| Crystal | Symmetry | System | Functional | Remark | Result |
|---|---|---|---|---|---|
| post-reaction complex of the gas-phase protolysis TaHF4 + H2 → TaH2F3 + HF | - | spin singlet | ωB97X-D3(BJ) | - | Ta-F distance (bond that the reaction breaks) 2.47 Å; Ta-F Mayer bond order (bond that the reaction breaks) 0.19; H-H distance (bond that the reaction breaks) 2.06 Å; H-H Mayer bond order (bond that the reaction breaks) 0.00; Ta-H distance (bond that the reaction forms) 1.77 Å; Ta-H Mayer bond order (bond that the reaction forms) 0.95 |
| bare zinc-blende ZnS(110) | - | C atom (bonded to 3 H and C) of intact adsorbed acetic acid, coverage 0.82 per nm² | r2SCAN on r2SCAN+rVV10 geometries | - | Bader charge of C (ground state) -0.03 e; Bader charge of C (with the core hole, counting its charge) -1.14 e; adsorbate's gain of Bader electrons with the core hole (which overstates the charge transfer) 0.12 |
| hexagonal lanthanum(III) oxide | P-3m1 | chromium-on-lanthanum substitution, charge -2, spin 5/2, about C1 symmetry, nucleus: La with 8 O at 2.35 to 2.92 Å, 5.52 Å from the atom with the most spin | DD-PBE0 on HSE06 geometries | hardly checked against measurements for such a metal; this charge is never the stable one; the ground state is unsure; the isotropic part lacks core polarization | isotropic ¹³⁹La hyperfine coupling a 2.31 MHz; axial ¹³⁹La hyperfine coupling b (A∥ = a + 2b) 0.27 MHz |
| reaction AlH3(N(CH3)3)* → AlH2(N(CH3)3)* + H* on Al/Rh-terminated RhAl(110) precovered with 5.9 Cl per nm² | - | 1.01 nm² surface supercell | rev-vdW-DF2 | this method missed its lab check on clean surfaces' barriers; the layer rearranges into a higher form than its reference, and a lower one may exist | activation barrier from the adsorbed reactant 0.17 eV; energy of the transition state relative to the gas-phase reactant -2.67 eV; energy of the transition state less that on the clean surface, both relative to the gas 0.44 eV |
| amorphous In-Zn-O with In:Zn = 5:1 | - | O atom (bonded to 3 In and 1 Zn at 2.11 to 2.20 Å), defect-free, melt-quenched sample 4 | HSE06 on r2SCAN geometries | such values missed their lab check; a learned potential made the glass | quadrupole coupling C_Q of ¹⁷O 2.38 MHz |
| SiH3SiHSiH3 adsorbed on Si-terminated tetragonal MoSi2(112) precovered with 3.6 (Cp) per nm² | - | 1.65 nm² surface supercell | r2SCAN+rVV10//rev-vdW-DF2 | the same calculation in rev-vdW-DF2 missed its lab check on clean surfaces; the layer rearranges into a higher form than its reference, and a lower one may exist; the search may have missed a lower arrangement of the layer; the clean surface's cell may differ in width | change in adsorption energy from the clean surface (positive if weaker) 1.39 eV |
| baddeleyite-type hafnium dioxide | - | defect pair of a carbon-on-oxygen substitution and a niobium-on-hafnium substitution, charge -2, spin 1/2, on the O site with 4 Hf at a mean 2.20 Å, about C1 symmetry, nucleus: Hf with 6 O at 2.06 to 2.27 Å and 1 C at 2.20 Å, 3.43 Å from the atom with the most spin | r2SCAN on HSE06 geometries | hardly checked against measurements for such a metal; the isotropic part lacks core polarization | isotropic ¹⁷⁷Hf hyperfine coupling a 10.0 MHz; axial ¹⁷⁷Hf hyperfine coupling b (A∥ = a + 2b) -0.54 MHz |
| amorphous Ga-Zn oxide (Ga:Zn = 1:1) | - | O atom (bonded to 1 Ga and 3 Zn; 3.36 Å from the defect) at interstitial H (charge -1; as a hydroxyl; nearest metals Ga at 2.5 Å, Zn at 2.6 Å, Zn at 2.8 Å, Zn at 2.8 Å and Ga at 3.1 Å) | LAK on r2SCAN geometries | such values missed their lab check; a learned potential made the glass; metals trap two of the electrons; includes a lasting rearrangement of the glass | quadrupole coupling C_Q of ¹⁷O 3.58 MHz |
| α-cristobalite SiO2(101) with 4.9 single silanols per nm² | - | gain peak (mostly the antisymmetric Si-O stretch of O bonded to two Si) in the infrared difference spectrum (after less before, reacting groups only, field normal to the surface, 20 cm-1 line width) of the step O-H* + SiMe3(NEt2) → O-SiMe2(NEt2)* + CH4, 1.6 nm² cell | r2SCAN+rVV10 | not checked against measurements; the product may have lower forms | infrared intensity gained (per cell, as that of one line of the same height) 300 km/mol |
| C2H4* dissociation to CH2CH* + H* at the (100) surface of rhodium | - | - | RPBE//rev-vdW-DF2 | - | activation barrier from the adsorbed reactant 0.57 eV; energy of the transition state relative to the gas-phase reactant -0.09 eV |
| adsorbate-free Mo(110) | - | band of the antisymmetric Si-C stretch of CH3 bonded to Mo and Si (one mode per cell) at the reacting site after the step SiHMe3 → SiMe3* + H*, 1.1 nm² supercell | DFT-PBEsol | not checked against measurements; the product may have lower forms | infrared intensity (per cell, field normal to the surface) 0.0 km/mol |
| monoclinic ZrO2 | P21/c | Cl on O's site next to N on O's site, charge -1, spin 1/2, on the O site with 4 Zr at a mean 2.21 Å and the O site with 3 Zr at a mean 2.09 Å, about C1 symmetry, nucleus: Zr with 6 O at 2.10 to 2.28 Å and 1 Cl at 2.42 Å, with the most spin | PBEsol on HSE06 geometries | hardly checked against measurements for such a metal; much of the isotropic part may be the PAW potential's error; the isotropic part is numerically unsure by about 3 MHz; the orbital term is left out, and may be large; the isotropic part lacks core polarization | isotropic ⁹¹Zr hyperfine coupling a 35.1 MHz |
| amorphous Ga-Zn-O with Ga:Zn = 1:5 | - | Zn atom (bonded to 4 O at 1.84 to 2.46 Å), defect-free, melt-quenched sample 4 | HSE06 on r2SCAN geometries | such values missed their lab check; a learned potential made the glass | quadrupole coupling C_Q of ⁶⁷Zn 48.0 MHz |
| the reaction Ir(Me-amd)(CO)2* → Ir(CH3NC(CH3)NCH2)(CO)2* + H* on Ir(111) precovered with 7.4 Si per nm² | - | 1.61 nm² cell, Me-amd: N,N'-dimethylacetamidinate | harmonic transition-state theory on r2SCAN+rVV10//rev-vdW-DF2 | the same calculation in rev-vdW-DF2 missed its lab check on clean surfaces' barriers; the surface itself rearranges; may be too fast, as any rise to the separated fragments isn't counted | log10 of the forward rate constant in s⁻¹ (200 °C) 2.3; log10 of the forward rate constant in s⁻¹ (300 °C) 4.2; log10 of the forward rate constant in s⁻¹ (400 °C) 5.5; log10 of the reaction probability per collision from the gas (300 °C) 0.0 |
| transition state for the protolysis reaction RhF6 + CH3CH(CH3)OH → Rh(CH3CH(CH3)O)F5 + HF in the gas phase | - | via the spin-doublet route | ωB97X-D3(BJ) | spin-contaminated | magnitude of the imaginary frequency 162 cm-1; total Hirshfeld charge on the first reactant's atoms -0.45 e; net spin population on the first reactant's atoms -0.05 |
| amorphous In-Ga-Zn oxide (In:Ga:Zn = 1:3:2) | - | O atom (bonded to 2 Ga and 1 Zn; 2.78 Å from the defect) (the lower in coupling of 2 such) at interstitial H (charge +1; as a hydroxyl; nearest metals Ga at 2.3 Å, Ga at 2.4 Å, Zn at 2.5 Å, Zn at 2.9 Å and Ga at 3.1 Å) | HSE06 on r2SCAN geometries | such values missed their lab check; a learned potential made the glass; includes a lasting rearrangement of the glass | quadrupole coupling C_Q of ¹⁷O 5.98 MHz |
| amorphous mixed oxide of indium, gallium and zinc in the atomic proportions 1:2:1 | - | O atom (neighbours Ga at 1.85 Å (which has 4 O), Zn at 1.92 Å (4 O), In at 2.06 Å (4 O); 3.03 Å from the defect) at an O vacancy (charge 0; the missing O was bonded to 1 In, 1 Ga and 1 Zn; nearest metals Ga at 1.7 Å, Zn at 1.7 Å, In at 2.9 Å, Ga at 3.1 Å and Ga at 3.2 Å), broadened by 1 eV, energy scale aligned to the experimental peak of ZnO | r2SCAN with a full core hole | such values missed their lab check; a learned potential made the glass; includes a lasting rearrangement of the glass | onset of the O K-edge absorption (where the cross-section reaches 0.25 Mb) 531.74 eV; centroid of the O K-edge absorption (over 528 to 548 eV) 538.50 eV; peak energy of the O K-edge absorption (1st of 4 peaks) 534.7 eV; peak energy of the O K-edge absorption (2nd of 4 peaks) 537.0 eV; peak energy of the O K-edge absorption (3rd of 4 peaks) 539.2 eV; peak energy of the O K-edge absorption (4th of 4 peaks) 545.0 eV |
| gas-phase ligand-exchange reaction WH(O)Cl3 + SiH4 → WH2(O)Cl2 + SiH3Cl | - | - | transition-state theory with Eckart tunneling on CCSD(T)//ωB97X-D3(BJ) (ωB97X-V for some structures) | not checked against measurements; part of the path wasn't followed, so the barrier may be higher; its basis overbinds saddles with such heavy atoms, so the barrier is probably too low | log10 of the rate constant in cm³ molecule⁻¹ s⁻¹ (100 °C, high-pressure limit) -23.5; log10 of the rate constant in cm³ molecule⁻¹ s⁻¹ (200 °C, high-pressure limit) -21.4; log10 of the rate constant in cm³ molecule⁻¹ s⁻¹ (300 °C, high-pressure limit) -20.1; log10 of the rate constant in cm³ molecule⁻¹ s⁻¹ (400 °C, high-pressure limit) -19.1 |
| the reaction AlH(CH3)2* → AlH(CH3)* + CH3* on Al/Ir-terminated IrAl(110) precovered with 15.6 Ir per nm² | - | 1.02 nm² cell | harmonic transition-state theory on optB88-vdW//rev-vdW-DF2 | the same calculation in rev-vdW-DF2 missed its lab check on clean surfaces' barriers; further bonds break past the saddle | log10 of the reaction probability per collision from the gas (300 °C) 0.0 |
| beta-Si3N4 | P63/m | B on Si's site next to C on Si's site, net spin 0 μB at charge -1 and 1 μB at charge -2 | DFT-r2SCAN | the pair isn't bound at some charges | mass-weighted displacement ΔQ between the charge states (-1/-2) 3.19 amu^½ Å; largest displacement of an atom between the charge states (-1/-2) 0.44 Å |
| an O vacancy with added H near the interface of SiO2 on the polar faces of 4H-SiC | - | 2.6 Å into the amorphous SiO2 from interface 1, the Si face, (0001), of 4H-SiC against SiO2 | HISS | one site in one model; the carrier is trapped on other atoms nearby; the passivant doesn't stay bonded at the defect; not checked against measurements | binding energy (positive if bound) relative to a free H atom (charge +1 before and after) 3.57 eV |
| SiH4* dissociating to SiH3* + H* on Co/Si-terminated CoSi(100) at 1.3 iPr-amd/nm² | - | 1.56 nm² cell, iPr-amd: N,N'-diisopropylacetamidinate | r2SCAN+rVV10//rev-vdW-DF2 | the same calculation in rev-vdW-DF2 missed its lab check on clean surfaces' barriers; the saddle has no imaginary mode on a rigid slab; the saddle is mainly another motion than the bond's breaking; the slab's lower magnetic state isn't used; the clean surface's value is doubtful; the clean surface's cell may differ in width | energy of the transition state less that on the clean surface, both relative to the gas -0.13 eV |
| aqueous oxidation of the Si(OH)2-Si back bond at an edge site of an H-capped Si10 cluster modelling silicon (100), by H2O2 with HF | - | extra explicit H2O: 3, etchant: 1 M and preassociated, oxidation: multistep | LC-ωPBE-D3(BJ)/SMD//B3LYP-D4 | this method missed its lab check | Gibbs energy of the reactant complex relative to the separated reactants (25 °C) 8.7 kJ/mol; Gibbs energy of the intermediate relative to the separated reactants (adduct, 25 °C) 68.7 kJ/mol; Gibbs energy of the second transition state relative to the separated reactants (Si-O forms, Si-Si breaks, O-O breaks and 2 H transfers, 25 °C) 102.5 kJ/mol; Gibbs energy of the product complex relative to the separated reactants (25 °C) -503.0 kJ/mol |
| cubic metallic silver | Fm-3m | vacancy-mediated silicon diffusion, occupying the Ag lattice site, associated with a missing Ag atom | DFT-r2SCAN | this method missed its lab check on differences between solutes | activation energy of diffusion with equilibrium vacancies 1.16 eV; activation energy of diffusion at a fixed vacancy concentration 0.32 eV |
| a-ZrO2 on a-Al2O3 | - | O atom (bonded to 3 Zr at 2.04 to 2.12 Å; 2.3 Å from the defect's centre; 1.5 Å into the amorphous ZrO2 from the interface) at an O vacancy (charge -2; 1.9 Å into the amorphous ZrO2 from the interface) in a stack | DFT-HSE06 | one small model of the interface; the atoms were relaxed in a higher electronic state | intrinsic-atomic-orbital (IAO) charge of O (ground state) -0.75 e |
| V_O defect in the interface region of a-La2O3 on a-HfO2 | - | 3.5 Å deep in the a-La2O3 layer measured from interface 1, bonded to 4 La | HISS | one site in one model; a metastable level in HSE06; the glass itself may hold the carrier; includes a wider rearrangement of the stack; not converged with the cell's size; the same calculation in HSE06 missed its lab check | transition level above valence band of amorphous La2O3 (+1/0) 4.48 eV; transition level above valence band of amorphous La2O3 (0/-1) 5.16 eV; transition level above valence band of amorphous La2O3 (-1/-2) 4.88 eV |
| amorphous In-Zn-O with In:Zn = 1:2 | - | O vacancy with one H 2.0 Å away (charge 0; as H on metal; the missing O was bonded to 2 In and 2 Zn; the metals nearest to the vacant site are Zn at 1.9 Å, In at 2.0 Å, In at 2.2 Å, Zn at 3.0 Å and Zn at 3.3 Å) | DFT-HSE06 | not checked against measurements; a learned potential made the glass; it may ionize in a larger cell | energy relative to the mean of the two neighbouring charge states (positive if this form is never stable) 1.06 eV |
| bare amorphous Al2O3 | - | Cl atom (bonded to Al of the surface) of reacted SiMe3Cl (split into C3H9Si (on O) and Cl (on Al)), coverage 0.90 per nm² | r2SCAN on r2SCAN+rVV10 geometries | one small patch, and a learned potential made the glass; other products may be lower | Bader charge of Cl (ground state) -0.82 e; Bader charge of Cl (with the core hole, counting its charge) 0.01 e; adsorbate's gain of Bader electrons with the core hole (which overstates the charge transfer) 0.12 |
| CH3CH(CH3)OH* → CH3C(CH3)OH* + H* on Ru(0001) precovered with 1.3 hfac nm⁻² | - | 1.59 nm² cell, hfac: hexafluoroacetylacetonate | rev-vdW-DF2 | this method missed its lab check on clean surfaces' barriers; the clean surface's cell may differ in width | energy of the transition state less that on the clean surface, both relative to the gas -0.38 eV |
| GeSe glass | - | one N2 molecule | PBE0-D3(BJ) on r2SCAN+rVV10 geometries | not checked against measurements; a learned potential made the glass | solution energy at the lowest site (from the free gas, negative if bound, median over 5 cells) 0.18 eV |
| amorphous SiO2 with one OH group to six Si (modelled as Si36O75H6) | - | reaction Si-O + H2S → Si-SH + H-O of one molecule with one Si-O bond, at one 1.61 Å bond picked for a low transition state, with the attacked Si bonded to 4 O, and the leaving O to 2 Si at an angle of 140° to the bond | PBE0-D3(BJ) on r2SCAN+rVV10 geometries | the same calculation in r2SCAN+rVV10 missed its lab check on reaction energies; the glass is a bond-switching model | reaction energy (from the free gas and the empty glass, negative if favourable) 0.51 eV |
| reaction Ni(tmeda)(CH3)Cl* + H* → Ni(tmeda)Cl* + CH4* on Al-terminated Ni2Al3(10-11) | - | tmeda: tetramethylethylenediamine | optB88-vdW//rev-vdW-DF2 | the same calculation in rev-vdW-DF2 missed its lab check; a bond is so stretched that an adsorbate may be little more than its pieces; the barrier may be far too high, as the path may not begin at the reactant's lowest pose; only an estimate, as no saddle converged; further bonds break past the saddle | activation barrier from the separately adsorbed reactants 2.72 eV |